Calculations on a Hf atom (bonded to 4 O, and to 2 O of the surface) of intact adsorbed Hf(OiPr)4 on hydroxylated (-111) surface of monoclinic HfO2 with 2.3 terminal and 2.3 bridging OH groups per nm² (areal coverage of 0.57 per square nanometer) with r2SCAN ΔSCF on r2SCAN+rVV10 geometries (remark: not checked against measurements; less sure for a transition metal in a compound) yield a core-level Hf 4f7/2 binding-energy shift (relative to Hf bonded to 4 O in gaseous Hf(OiPr)4) of -0.11 eV, an initial-state part of the Hf 4f7/2 shift (relative to Hf bonded to 4 O in gaseous Hf(OiPr)4) of 0.93 eV and a final-state (screening) part of the Hf 4f7/2 shift (relative to Hf bonded to 4 O in gaseous Hf(OiPr)4) of -1.04 eV.